Q: What does DFT-PBE give for the (100) surface of Pb5S3Se2 (Imm2) (4.3 Å film)?
A: The surface energy per unit area is 0.17 J m-2.